Computed values

With r²SCAN+rVV10, we obtain for a Sb atom occupying a Se lattice site (5-fold site) in manganese(II) selenide (MnSe) (Amm2, No. 38) (1 out of 12) a substitution energy of 2.34 eV.

With HSE, we obtain for an In atom occupying a Ca lattice site (8-fold site) in Ca₄IrO₆ (R3̄c, No. 167) (1 out of 16) a calculated widest gap near the Fermi level of 1.639 eV, a calculated gap between filled and empty levels of 0.248 eV, a net spin moment of the cell of 3 μB and a largest spin moment on one atom of 0.560 μB.

Calculations on a Cu atom occupying a Ni lattice site in LiZrNiIn (F4̄3m, No. 216) (1 out of 8) with HISS yield a calculated widest gap near the Fermi level of 0.566 eV and a calculated gap between filled and empty levels of 0.000 eV.

Calculations on the (100) surface of TiCu2 (Cmcm) (3.9 Å film) with HSE yield a calculated band gap of 0.00 eV.